DFT results

Calculations on HSeTeY [Pm, monoclinic] with GLLB-SC yield a mean electron mass of 0.90 m_e.

With MS1, we obtain for C6HfSi5 [R3, rhombohedral] a mean electron mass of 0.47 m_e.

With HSE06, we obtain for ordered Al0.25Ga0.75S [C2, monoclinic] a mean electron mass of 0.33 m_e.

Calculations on Ca2GeO4 [Ama2] with LDA yield a mean electron mass of 0.42 m_e.

With r2SCAN, we obtain for Li2S3Si [Cc, monoclinic] a mean electron mass of 0.48 m_e.

With r²SCAN+SOC, we obtain for Ca2CsRbSb2 [P4mm, tetragonal] (remark: doubtful) a mean electron mass of 0.65 m_e.

Calculations on AsO5Ta [P4/nmm, tetragonal] with rMS-RPBEl yield a mean electron mass of 0.95 m_e.

With r2SCAN, we obtain for N6Sc5Y [Pmmm, orthorhombic] (remark: doubtful) a mean electron mass of 0.23 m_e.

Calculations on NaO4OsRb [I-4, tetragonal] with PBEsol yield a mean electron mass of 2.93 m_e.

Calculations on Li2PRbS4 [I-42m, tetragonal] with r²SCAN+SOC yield a mean electron mass of 0.64 m_e.

Calculations on Ca6OSn2 [Fm-3m, cubic] with r2SCAN yield a mean electron mass of 0.13 m_e.

With r2SCAN, we obtain for Mg3O2Se [Cmc21, orthorhombic] a mean electron mass of 0.26 m_e.